Q: What does DFT (PBEsol) give for Al4InP5 (space group R3m)?
A: The V/N is 21.4 Å3/atom.